Relaxed structures from a DFT study of SiH3SiH2SiH2 adsorbed on Si-terminated Mo3Si(110) precovered with 5.9 I per nm²

They can include metastable forms and reference structures, such as a clean host or a free molecule. Learned potentials proposed many of the starting structures, and made any amorphous part.

A slab (H7I8Mo48Si27), relaxed in rev-vdW-DF2 with the first 32 atoms held:
90
Lattice="11.9807 0 0 -3.9936 11.2955 0 0 0 27.5" pbc="T T F"
Si 5.99 0 6
Si 9.984 1.412 6
Si 1.997 2.824 6
Si 5.99 4.236 6
Si -1.997 5.648 6
Si 1.997 7.06 6
Si 5.99 8.472 6
Si -1.997 9.884 6
Mo 0.499 0.706 6.865
Mo 3.494 0.706 6.865
Mo -0.499 3.53 6.865
Mo 8.486 3.53 6.865
Mo 4.493 6.354 6.865
Mo 7.488 6.354 6.865
Mo 0.499 9.178 6.865
Mo 3.494 9.178 6.865
Mo 7.987 0.706 7.729
Mo 5.99 2.118 7.729
Mo 3.994 3.53 7.729
Mo 1.997 4.942 7.729
Mo 0 6.354 7.729
Mo -1.997 7.766 7.729
Mo 7.987 9.178 7.729
Mo 5.99 10.589 7.729
Mo 1.498 2.118 8.594
Mo 10.483 2.118 8.594
Mo 6.489 4.942 8.594
Mo 9.485 4.942 8.594
Mo 2.496 7.766 8.594
Mo 5.491 7.766 8.594
Mo -1.498 10.589 8.594
Mo 1.498 10.589 8.594
Si 11.975 0.006 9.447
Si 7.997 2.82 9.436
Si 0.007 4.246 9.449
Si 3.994 5.653 9.426
Si 7.982 7.053 9.439
Si -0.003 8.467 9.426
Si 4.003 9.893 9.421
Si 3.996 1.427 9.456
Mo 9.456 0.613 10.337
Mo 6.541 0.796 10.302
Mo 5.438 3.464 10.341
Mo 2.531 3.598 10.309
Mo -1.425 6.429 10.327
Mo -2.582 9.111 10.313
Mo 6.558 9.274 10.325
Mo 1.441 6.269 10.376
Mo 1.984 0.681 11.129
Mo 9.991 3.547 11.12
Mo 7.966 4.929 11.119
Mo 5.987 6.341 11.142
Mo 4.009 7.778 11.085
Mo 2.006 9.193 11.091
Mo 0.01 10.598 11.103
Mo 0.003 2.118 11.171
Mo 4.434 1.969 12.139
Mo 7.561 2.291 12.08
Mo 3.589 5.046 12.088
Mo 8.35 7.631 12.088
Mo -0.354 7.951 12.07
Mo 4.371 10.383 12.104
Mo 0.366 4.749 12.256
Mo 7.605 10.742 12.295
Si 6.022 0.067 12.692
Si 9.979 1.373 12.693
Si 2.029 2.855 12.693
Si -1.986 5.657 12.671
Si 1.96 7.094 12.724
Si 6.034 8.533 12.669
Si -2.022 9.861 12.686
Si 5.941 4.176 12.855
H 3.574 4.94 13.983
H 4.649 7.179 14.442
Si 3.342 6.447 14.51
I 8.75 2.413 14.717
I 8.787 6.683 14.736
I -0.499 9.136 14.729
I 3.207 1.868 14.8
I 3.389 10.215 14.804
I 0.212 4.573 15.017
I 7.652 10.791 15.076
I 5.974 4.489 15.544
Si 2.667 6.456 16.772
H 1.328 7.119 16.853
H 3.67 7.433 17.324
H 2.059 3.367 17.559
Si 2.753 4.549 18.143
H 4.171 4.2 18.444
H 2.073 4.923 19.421

A slab (H7I8Mo48Si27), relaxed in rev-vdW-DF2 with the first 32 atoms held:
90
Lattice="11.9807 0 0 -3.9936 11.2955 0 0 0 27.5" pbc="T T F"
Si 5.99 0 6
Si 9.984 1.412 6
Si 1.997 2.824 6
Si 5.99 4.236 6
Si -1.997 5.648 6
Si 1.997 7.06 6
Si 5.99 8.472 6
Si -1.997 9.884 6
Mo 0.499 0.706 6.865
Mo 3.494 0.706 6.865
Mo -0.499 3.53 6.865
Mo 8.486 3.53 6.865
Mo 4.493 6.354 6.865
Mo 7.488 6.354 6.865
Mo 0.499 9.178 6.865
Mo 3.494 9.178 6.865
Mo 7.987 0.706 7.729
Mo 5.99 2.118 7.729
Mo 3.994 3.53 7.729
Mo 1.997 4.942 7.729
Mo 0 6.354 7.729
Mo -1.997 7.766 7.729
Mo 7.987 9.178 7.729
Mo 5.99 10.589 7.729
Mo 1.498 2.118 8.594
Mo 10.483 2.118 8.594
Mo 6.489 4.942 8.594
Mo 9.485 4.942 8.594
Mo 2.496 7.766 8.594
Mo 5.491 7.766 8.594
Mo -1.498 10.589 8.594
Mo 1.498 10.589 8.594
Si 11.975 0.006 9.447
Si 7.997 2.82 9.436
Si 0.007 4.246 9.449
Si 3.994 5.653 9.426
Si 7.982 7.053 9.439
Si -0.003 8.467 9.426
Si 4.003 9.893 9.421
Si 3.996 1.427 9.456
Mo 9.456 0.613 10.337
Mo 6.541 0.796 10.303
Mo 5.438 3.464 10.341
Mo 2.531 3.598 10.309
Mo -1.425 6.429 10.327
Mo -2.582 9.111 10.313
Mo 6.558 9.274 10.326
Mo 1.441 6.269 10.376
Mo 1.984 0.682 11.129
Mo 9.991 3.547 11.12
Mo 7.965 4.929 11.118
Mo 5.987 6.341 11.141
Mo 4.009 7.778 11.085
Mo 2.006 9.193 11.091
Mo 0.01 10.598 11.103
Mo 0.003 2.117 11.171
Mo 4.434 1.97 12.14
Mo 7.562 2.291 12.08
Mo 3.589 5.046 12.087
Mo 8.351 7.632 12.088
Mo -0.353 7.951 12.07
Mo 4.371 10.383 12.104
Mo 0.366 4.75 12.254
Mo 7.605 10.742 12.296
Si 6.022 0.067 12.692
Si 9.979 1.373 12.693
Si 2.029 2.855 12.693
Si -1.987 5.657 12.67
Si 1.96 7.093 12.725
Si 6.034 8.532 12.669
Si -2.022 9.861 12.686
Si 5.942 4.177 12.855
H 3.576 4.937 13.981
H 4.644 7.177 14.446
Si 3.339 6.442 14.512
I 8.751 2.413 14.716
I 8.788 6.686 14.735
I -0.497 9.137 14.729
I 3.204 1.872 14.804
I 3.39 10.215 14.805
I 0.208 4.576 15.014
I 7.652 10.791 15.077
I 5.979 4.492 15.538
Si 2.674 6.429 16.778
H 1.346 7.111 16.874
H 3.695 7.383 17.337
H 1.917 3.383 17.601
Si 2.731 4.511 18.136
H 4.138 4.061 18.34
H 2.167 4.928 19.457

A slab (H7I8Mo48Si27), relaxed in rev-vdW-DF2 with the first 32 atoms held:
90
Lattice="11.9807 0 0 -3.9936 11.2955 0 0 0 27.5" pbc="T T F"
Si 5.99 0 6
Si 9.984 1.412 6
Si 1.997 2.824 6
Si 5.99 4.236 6
Si -1.997 5.648 6
Si 1.997 7.06 6
Si 5.99 8.472 6
Si -1.997 9.884 6
Mo 0.499 0.706 6.865
Mo 3.494 0.706 6.865
Mo -0.499 3.53 6.865
Mo 8.486 3.53 6.865
Mo 4.493 6.354 6.865
Mo 7.488 6.354 6.865
Mo 0.499 9.178 6.865
Mo 3.494 9.178 6.865
Mo 7.987 0.706 7.729
Mo 5.99 2.118 7.729
Mo 3.994 3.53 7.729
Mo 1.997 4.942 7.729
Mo 0 6.354 7.729
Mo -1.997 7.766 7.729
Mo 7.987 9.178 7.729
Mo 5.99 10.589 7.729
Mo 1.498 2.118 8.594
Mo 10.483 2.118 8.594
Mo 6.489 4.942 8.594
Mo 9.485 4.942 8.594
Mo 2.496 7.766 8.594
Mo 5.491 7.766 8.594
Mo -1.498 10.589 8.594
Mo 1.498 10.589 8.594
Si 3.982 1.413 9.437
Si 7.982 2.816 9.427
Si -0.001 4.228 9.425
Si 3.987 5.648 9.437
Si 7.986 7.065 9.425
Si 4.008 9.902 9.448
Si -3.984 11.284 9.445
Si -0.003 8.474 9.454
Mo 6.547 0.783 10.323
Mo 5.417 3.449 10.318
Mo 2.543 3.611 10.321
Mo 1.429 6.292 10.313
Mo -1.44 6.433 10.33
Mo -2.541 9.066 10.345
Mo 6.553 9.274 10.316
Mo 9.45 0.64 10.352
Mo 1.978 0.68 11.135
Mo -0.024 2.086 11.149
Mo 9.985 3.521 11.113
Mo 7.972 4.934 11.096
Mo 5.992 6.373 11.12
Mo 4.003 7.785 11.109
Mo 1.998 9.187 11.121
Mo 0.009 10.583 11.123
Mo 4.37 1.93 12.114
Mo 7.598 2.271 12.075
Mo 0.432 4.777 12.107
Mo 3.61 5.12 12.11
Mo 8.306 7.549 12.165
Mo 4.421 10.482 12.154
Mo -0.372 7.736 12.314
Mo 7.583 10.766 12.258
Si 5.995 0.049 12.703
Si 1.984 2.844 12.679
Si 5.911 4.231 12.661
Si 9.912 5.614 12.692
Si 2.029 7.07 12.681
Si 6.011 8.567 12.664
Si -2.057 9.862 12.658
Si 9.95 1.475 12.844
H 0.499 4.67 13.952
Si -0.269 6.113 14.231
H -1.852 5.406 14.332
I 3.298 2.008 14.809
I 7.067 3.289 14.76
I -0.653 9.382 14.765
I 3.372 6.022 14.871
I 7.846 7.191 14.91
I 3.371 10.513 14.877
I 7.775 10.744 14.986
I 10.438 2.554 15.326
Si -0.049 6.213 16.587
H 1.511 3.387 16.769
H 0.816 7.409 16.833
H -1.429 6.528 17.072
Si 0.835 4.332 17.695
H -0.264 3.637 18.426
H 1.83 4.844 18.687

A slab (H7I8Mo48Si27), relaxed in rev-vdW-DF2 with the first 32 atoms held:
90
Lattice="11.9807 0 0 -3.9936 11.2955 0 0 0 27.5" pbc="T T F"
Si 5.99 0 6
Si 9.984 1.412 6
Si 1.997 2.824 6
Si 5.99 4.236 6
Si -1.997 5.648 6
Si 1.997 7.06 6
Si 5.99 8.472 6
Si -1.997 9.884 6
Mo 0.499 0.706 6.865
Mo 3.494 0.706 6.865
Mo -0.499 3.53 6.865
Mo 8.486 3.53 6.865
Mo 4.493 6.354 6.865
Mo 7.488 6.354 6.865
Mo 0.499 9.178 6.865
Mo 3.494 9.178 6.865
Mo 7.987 0.706 7.729
Mo 5.99 2.118 7.729
Mo 3.994 3.53 7.729
Mo 1.997 4.942 7.729
Mo 0 6.354 7.729
Mo -1.997 7.766 7.729
Mo 7.987 9.178 7.729
Mo 5.99 10.589 7.729
Mo 1.498 2.118 8.594
Mo 10.483 2.118 8.594
Mo 6.489 4.942 8.594
Mo 9.485 4.942 8.594
Mo 2.496 7.766 8.594
Mo 5.491 7.766 8.594
Mo -1.498 10.589 8.594
Mo 1.498 10.589 8.594
Si 11.971 0.003 9.433
Si 4 1.409 9.427
Si 7.984 2.823 9.439
Si 3.996 5.648 9.436
Si 7.988 7.067 9.426
Si -0.001 8.472 9.434
Si 3.982 9.884 9.443
Si 0.014 4.267 9.46
Mo 9.409 0.631 10.32
Mo 6.559 0.803 10.34
Mo 5.449 3.425 10.315
Mo 2.541 3.611 10.31
Mo -1.455 6.435 10.313
Mo -2.565 9.099 10.317
Mo 6.534 9.268 10.314
Mo 1.457 6.294 10.409
Mo 1.996 0.715 11.107
Mo 0.006 2.125 11.116
Mo 9.98 3.519 11.127
Mo 7.992 4.94 11.135
Mo 5.997 6.369 11.087
Mo 3.988 7.764 11.146
Mo 1.993 9.166 11.126
Mo 0.007 10.596 11.108
Mo 4.385 1.923 12.112
Mo 3.579 5.085 12.058
Mo 8.367 7.589 12.127
Mo -0.395 7.915 12.072
Mo 4.395 10.401 12.12
Mo 7.603 10.748 12.1
Mo 0.39 4.768 12.165
Mo 7.632 2.322 12.252
Si 5.992 4.213 12.639
Si 6 0.049 12.684
Si 9.957 1.385 12.683
Si 2.01 2.893 12.707
Si -1.995 5.718 12.691
Si 6.015 8.514 12.688
Si -2.062 9.894 12.661
Si 1.983 7.045 12.893
I 4.811 5.139 14.706
I 11.212 0.435 14.818
I 3.249 1.792 14.795
I -0.847 4.731 14.824
I 7.548 7.721 14.846
I -0.814 9.072 14.756
I 3.278 10.345 14.78
I 7.765 2.693 15
Si 2.081 6.843 15.331
H 2.021 5.363 15.564
H 0.788 7.344 15.906
H 4.947 8.004 16.556
Si 3.565 7.635 16.987
H 2.958 8.835 17.652
H 4.269 4.674 18.001
Si 3.622 5.894 18.573
H 2.22 5.546 18.958
H 4.368 6.298 19.803
